Q: What does DFT-r2SCAN give for yttrium magnesium titanium sulfide (YMg2Ti3S8) [R-3m]?
A: The magnetic moment per atom is 0.00 μB per atom.

Q: What does DFT-r2SCAN give for lanthanum magnesium silicide (LaMg2Si2) [I4/mmm]?
A: The average interband ε₂ between 800 and 2500 nm is 18.

Task: estimate the DFT-r2SCAN result for the Ru-Rh-Pt compound Ru3Rh3Pt [P63/m].
Answer: unscreened Drude plasma energy 4.43 eV, lowest bare plasma energy over all polarisations 3.38 eV, lowest plasmon excitation energy 9.46 eV, localized surface plasmon resonance quality factor −ε_1/ε_2 at 633 nm 0.35, fraction of incident sunlight absorbed by an opaque specimen 23 % and visible light transmission (VLT) through a 10 nm film 7 %

Q: What does r²SCAN+rVV10 give for CsYGe2Cl8 [P-1]?
A: The ⟨V_Bader⟩(Cs) is 38.2 Å³, the ⟨V_Bader⟩(Y) is 14.0 Å³, the ⟨V_Bader⟩(Ge) is 20.6 Å³ and the ⟨V_Bader⟩(Cl) is 32.8 Å³.